Calculations on monoclinic C8H6N2S6 (P21/c) with TASK yield a hole mass (harmonic mean over directions) of 1.270 m_e. Calculations on RbSeO2F (P21/m) (+0.8% biaxial strain in the (001) plane) with HSE06 hybrid DFT yield a longest distance from F to its first shell of neighbours of 1.863 Å and a strain normal to the (001) plane of -0.416 %. With DFT (PBEsol), we obtain for tetragonal NiLuSi (I41md) a formation energy of -0.82 eV per atom. With DFT (PBEsol), we obtain for PbSn4S5 (R-3m) a volume of 24.1 Å³ per atom. With BEEF-vdW, we obtain for tetragonal Ag4Si3 (I4mm) (on the lattice of Ag4Al3) a calculated band gap of 0.00 eV. Calculations on tetragonal MnRb2CsO4 (I-4) with HSE06 hybrid DFT yield a density of 3.724 g/cm³, a mean distance to the nearest neighbour of 2.127 Å, a lattice constant a of 5.857 Å, a lattice constant c of 10.99 Å and a mean distance from the Mn site to its 4 nearest neighbours of 1.692 Å. Calculations on tetragonal Al4Ru5Ta (P4/mmm) with TM yield a calculated band gap of 0.00 eV. Calculations on orthorhombic Pd2Fe3Rh2Ir (Fmmm) with DFT (PBEsol) yield a volume of 13.3 Å³ per atom. With EAM (force field), we obtain for CoNiCuAl2 (P3m1) a bulk modulus of 104 GPa. With DFT (PBEsol), we obtain for MoPd (R-3m) a density of states within about 0.2 eV of the Fermi level of 1.041 states/eV per atom, a mean Fermi velocity of 5.347 10⁵ m/s and an energy relative to the Pmma structure of 122.3 meV/atom. With r2SCAN meta-GGA, we obtain for monoclinic Co2VTa (P21/m) (on the lattice of TaNbCo2) a calculated band gap of 0.00 eV. With r2SCAN meta-GGA, we obtain for monoclinic Hg5Au (P21/m) a density of 13.68 g/cm³, a mean distance to the nearest neighbour of 2.871 Å, a lattice constant a of 4.014 Å, a lattice constant b of 8.425 Å, a lattice constant c of 8.614 Å and a β of the conventional cell of 91.19 °.